Computed values

Task: estimate the r2SCAN+rVV10 with HSE06 band edges result for Ba on K's site in K3Na2SnP3 in Cmce (site 8f at 0 0.24 0.18, in the growth that favours it most) (remark: further charges may be stable).
Answer: E_form at the VBM (q = +1) -0.81 eV

Task: estimate the r2SCAN with HSE06 band edges result for a Mg vacancy defect in MgIn₂S₄ in Fd-3m (growth conditions most conducive to defect formation) (remark: further charges may be stable).
Answer: E_form at the VBM (q = +4) -2.30 eV, E_form at the VBM (q = +2) -0.67 eV, E_form at the VBM (q = +1) 0.98 eV, E_form at the VBM (q = 0) 2.29 eV and E_form at the VBM (q = -2) 3.87 eV

Task: estimate the r2SCAN result for the Cr₃GaN (110) surface in P-4m2 (top layer 2 Cr, then CrGaN).
Answer: E_vac − EF 3.89 eV

Task: estimate the r2SCAN with HSE06 band edges result for Dy on Cu's site in CuNb3O8 in P21/c (in the growth that favours it most) (remark: further charges may be stable).
Answer: E_form at the VBM (q = +2) -0.03 eV and E_form at the VBM (q = +1) 1.44 eV

Q: What does HSE06 give for a random solid solution of Pb₀.₂₅₇Ca₀.₇₄₃Te in Fm-3m?
A: The calculated bandgap bowing coefficient b is 1.42 eV.

Q: What does r2SCAN with HSE06 band edges give for a F antisite on the O site in Ba₂WO₃F₄ in Cc (site 4a: 0.06 0.41 0.18)?
A: The emission FWHM at 300 K for hole capture in charge state 0 is 0.75 eV.

Task: estimate the r2SCAN result for the (100) surface of ErCoGa5 in P4/mmm (ending in 3 Ga over ErCoGa2).
Answer: E_vac − EF 4.66 eV

Q: What does r2SCAN give for the D019 Sc₃In (0001) surface (top layer Sc₃In, then Sc₃In)?
A: The directionally averaged tensile surface stress is 0.6 N/m.

Task: estimate the r2SCAN result for the Bi₁₀O₁₂(SeO₄)₃ (100) surface in C2 (top layer O, then Bi and, on the other side, top layer BiO, then O).
Answer: mean surface energy γ 0.44 J/m^2, occupied surface-state energy referenced to the valence band top 0.19 eV and half the trace of the mean surface stress tensor (tensile positive) -0.3 N/m

Task: estimate the r2SCAN result for the SrAl₂SiO₃N₂ (010) surface in P2₁2₁2₁ (top layer N (out of AlN), then Al (out of AlN), Sr, O, AlON, SiO, SiO, AlON, O, Sr, AlN, AlN and Sr, from the bulk band edges).
Answer: CBM depth below vacuum 1.35 eV

Task: estimate the r2SCAN result for the (210) surface of ZrRh in Pnma (ending in Rh over Zr).
Answer: E_vac − EF 4.02 eV

Task: estimate the r2SCAN result for substitutional Mg on the Zn site paired with a Ga antisite on the Zn site in InGaZnO₄ in P2/m (ordered alloy phase).
Answer: association energy for (Ga_{Zn}–Mg_{Zn})• from Ga_{Zn}• + Mg_{Zn}× (energy cost of separating the pair) 0.01 eV

Task: estimate the r2SCAN with HSE06 band edges result for an O vacancy defect in K2NiF4-type Ca₂GeO₄ (at (0, 0, 0.16), Wyckoff 4e, for the growth condition that minimizes the defect's E_f) (remark: further charges may be stable).
Answer: energy of defect formation with the Fermi level at the gap centre 1.07 eV

Q: What does r2SCAN give for BaCuSi₂P₃ in P2₁/m?
A: The calculated Eg (direct) is 1.34 eV.

Task: estimate the r2SCAN+U result for the (100) surface of Ca2MnTa2O8 in C2/c (ending in half a plane of Mn over O).
Answer: surface energy σ 0.77 J/m^2

Task: estimate the HSE06 result for interstitial H in SnGeS₃ in P2₁/c.
Answer: (+/-) CTL above the VBM 1.24 eV and (+/-) CTL below the CBM 0.93 eV